With HSE, we obtain for Fe₂Co₇Ni₃ intermetallic in Cm, monoclinic a total magnetic moment per atom of 1.8 μ_B/atom.